First-principles data

Compound & Symmetry & Case & Method & V–O interatomic distance (2 closest O neighbours) [Å] & V–O bond-stretching force constant (2 nearest O neighbours) [eV/Å²] & 3rd shortest V–O interatomic distance [Å] & k_stretch(V–O) for the 3rd nearest O [eV/Å²] & d(V–O) for the 4th nearest O atom [Å] & V–O stretching force constant for the 4th nearest O atom [eV/Å²] \\
\hline
β-Ga2O3 & C2/m & V on Ga's site, octahedral Ga site, charge +2 & GGA-PBEsol & 1.76 & 16.2 & 1.87 & 7.2 & 1.94 & 4.1 \\